Computed values

formula  symmetry  system  theory  remark  result
monoclinic ZrO2  -  pair made of a scandium substitutional on zirconium and an yttrium substitutional on zirconium  DFT-HSE06  the host may rearrange around Sc_Zr–Y_Zr(0)  metastable charge-state transition level (0/−) referenced to the VBM 1.79 eV; metastable charge-state transition level (0/−) under the CBM 3.42 eV
CsCdAsSe3  P2_1/c, monoclinic  antisite cadmium on the cesium sublattice  r2SCAN+rVV10 with HSE06 band edges  -  unpaired electron number in the q = +1 state 0.00; unpaired electron number in the q = 0 state 1; unpaired electron number in the q = -1 state 0.00
pyrite-type RuS2  -  fluorine substitutional on sulfur  r2SCAN with HSE06 band edges  -  charge-state transition level (+/0) referenced to the VBM 1.20 eV; charge-state transition level (+/0) under the CBM 0.54 eV
cubic Y2O3  -  manganese substitutional on yttrium, position 8a, x/a = 0, y/b = 0, z/c = 0  r2SCAN with HSE06 band edges  -  charge-state transition level (+/0) referenced to the VBM 2.47 eV; charge-state transition level (+/0) under the CBM 3.19 eV; charge-state transition level (0/−) referenced to the VBM 3.06 eV; charge-state transition level (0/−) under the CBM 2.60 eV
Zn3TeSe2  Cc, monoclinic  selenium vacancy, position 4a, x/a = 0.39, y/b = 0.42, z/c = 0.13  r2SCAN+rVV10 with HSE06 band edges  further charges may be stable  E_ZPL (hole capture, initial charge +1) 1.36 eV; reorganization energy for hole capture by the q = +1 defect 1.25 eV; average phonon energy ⟨ħω⟩ for hole trapping at a defect of charge +1 11 meV; Huang–Rhys factor (lower bound) for hole capture in the +1 charge state 114.3; ΔE_b (classical, nonradiative hole capture, q = +1) 0.00 eV
diamond (C)  -  pair made of a phosphorus substitutional and a hydrogen interstitial defect  DFT-HSE06  -  binding energy of the complex (E_F = E_v + E_g/2, > 0 is attractive) 0.88 eV; binding energy of the complex (n-type limit, E_F = E_c, > 0 is attractive) 1.67 eV; binding energy of the complex (neutral pair from neutral constituents, > 0 is attractive) 3.05 eV
Sc2(CN2)3  R-3c, rhombohedral  zirconium substitutional on scandium, reservoirs: phases into which the host would decompose  r2SCAN with HSE06 band edges  further charges may be stable  formation energy with the Fermi level at midgap 0.48 eV
Ga2GeTe  I-42d, tetragonal  (110) slab, terminated by Ga over GeTe, from the bulk band edges  r2SCAN+rVV10  -  ionization energy 4.80 eV
Ag2GeO3  P2_12_12_1, orthorhombic  fluorine substitutional on oxygen, position 4a, x/a = 0.15, y/b = 0.92, z/c = 0.96  r2SCAN with HSE06 band edges  -  charge-state transition level (+/0) referenced to the VBM 1.23 eV; charge-state transition level (+/0) under the CBM 0.08 eV
lithium yttrium tungsten oxide LiYW2O8  P2/c, monoclinic  (100) slab, terminated by a half layer of Li over O, from the bulk band edges  DFT-HSE06  -  ionization energy 8.33 eV
Rb2KFeF6  Fm-3m  (111) surface, ending in half a plane of K over Rb, from the bulk band edges  r2SCAN+U  -  CBM depth below vacuum 1.28 eV
BiFe(SeO3)3  P212121  (001) surface, ending in Se over O  r2SCAN+U  -  computed energy gap at the surface 2.54 eV
Ca2Ge  Pnma  Sm on Ca's site, site 4c at 0.15 0.25 0.58  r2SCAN with HSE06 band edges  4f levels left out  charge-state transition level (+/0) referenced to the VBM 0.73 eV; charge-state transition level (+/0) under the CBM 0.01 eV
calcium zinc oxide CaZnO2  Pna2_1, orthorhombic  nitrogen substitutional on oxygen, position 4a, x/a = 0.1, y/b = 0.14, z/c = 0.45  DFT-HSE06  -  charge-state transition level (+/0) referenced to the VBM 0.78 eV; charge-state transition level (+/0) under the CBM 3.07 eV; charge-state transition level (0/−) referenced to the VBM 2.17 eV; charge-state transition level (0/−) under the CBM 1.67 eV
intermetallic LaNiIn4  Cmcm, orthorhombic  (010) slab, terminated by In over La  DFT-r2SCAN  -  electron work function 3.86 eV
tungsten nitride WN2  Fd-3m, cubic  oxygen substitutional on nitrogen, reservoirs: phases into which the host would decompose  r2SCAN with HSE06 band edges  further charges may be stable  formation energy with the Fermi level at midgap -0.62 eV
intermetallic HfAuGa  P-6m2, hexagonal  (10-10) slab, terminated by a half layer of Au over Ga  DFT-r2SCAN  -  electron work function 4.29 eV
barium magnesium oxide Ba2MgO3  C2/c, monoclinic  (10-1) slab, terminated by BaMg over BaO2  DFT-r2SCAN  -  out-of-plane displacement of outer barium atoms (positive away from the slab centre) -0.36 Å; out-of-plane displacement of outer magnesium atoms (positive away from the slab centre) -0.32 Å
Cu3Ga3Te4Se2  C2, monoclinic  hydrogen interstitial defect  DFT-HSE06  -  charge-state transition level (+/−) referenced to the VBM 0.69 eV; charge-state transition level (+/−) under the CBM 0.62 eV
alpha-Al2O3  R-3c, rhombohedral  pair made of a carbon substitutional on aluminum and a magnesium substitutional on aluminum  DFT-HSE06  -  metastable charge-state transition level (2−/3−) referenced to the VBM 6.53 eV; metastable charge-state transition level (2−/3−) under the CBM 1.58 eV
SiC  -  Pd migration by the interstitial mechanism, 4H, charge 0  DFT-HSE06  this method missed its lab check  migration energy barrier E_m within the (0 0 1) plane 0.81 eV
Aurivillius-phase SrBi2Ta2O9  Cmc2_1, orthorhombic  neutral tantalum vacancy, Ta-rich limit  DFT-r2SCAN  -  defect formation enthalpy ΔH_f 15.37 eV
scheelite-type AgTcO4  I41/a  (213) surface, ending in O over O, AgO2 and Tc  DFT-r2SCAN  -  energy of occupied surface states above the valence band maximum 0.23 eV; mean in-plane tensile surface stress -0.3 N/m
rock-salt AlN  -  silicon substitutional on nitrogen  r2SCAN with HSE06 band edges  further charges may be stable  PL band width W(300 K) for electron capture by the 0 state 0.64 eV
HgC10N2H8Br2  Cmmm  -  r2SCAN+rVV10  -  electron affinity of the monolayer 3.81 eV; layer height h from lowest to highest nucleus 4.31 Å; bulk interlayer spacing 6.32 Å; shortest interlayer contact 2.47 Å
Pb0.233La0.767Te  Fm-3m, cubic  random alloy  r2SCAN+rVV10  The cell didn't keep the structure that is given, since its atoms moved up to 1.5 Å from their sites, so its values are those of a distorted form  mean bond length d_av(Pb–Te) 3.59 Å; mean bond length d_av(La–Te) 3.28 Å
ordered zinc-blende Si0.5Ge0.5  -  O_{i} migration, q = 0  DFT-HSE06  The final single points moved r2SCAN's barrier by -0.16 eV, so it depends on the k-points, or on which electronic state a run finds  activation energy for 3D migration 2.30 eV
strontium tungsten oxide Sr3WO6  P2_1/c, monoclinic  lanthanum substitutional on strontium, position 2a, x/a = 0, y/b = 0, z/c = 0  r2SCAN with HSE06 band edges  further charges may be stable  charge-state transition level (+/0) referenced to the VBM 3.50 eV; charge-state transition level (+/0) under the CBM 1.03 eV
β-Ga2O3  -  pair made of a carbon substitutional on oxygen and a zinc substitutional on gallium  DFT-r2SCAN  the host may rearrange around C_O–Zn_Ga(+5); C_O–Zn_Ga(+5) may not be converged  metastable charge-state transition level (5+/4+) referenced to the VBM 1.21 eV
palladium tin silicide Pd5SnSi  P4/mmm, tetragonal  (100) slab, terminated by Pd2Sn over Pd3Si  DFT-r2SCAN  -  electron work function 4.24 eV
Zn2SiO4  I-42d  Si vacancy  DFT-HSE06  further charges may be stable  charge-state transition level (2+/+) referenced to the VBM 1.70 eV; charge-state transition level (2+/+) under the CBM 3.04 eV; charge-state transition level (+/0) referenced to the VBM 2.04 eV; charge-state transition level (+/0) under the CBM 2.69 eV; charge-state transition level (0/2−) referenced to the VBM 2.69 eV; charge-state transition level (0/2−) under the CBM 2.05 eV
stannite Cu2ZnGeSe4  I-42m  neutral Se vacancy, Se-rich  DFT-r2SCAN  -  defect formation enthalpy ΔH_f 2.20 eV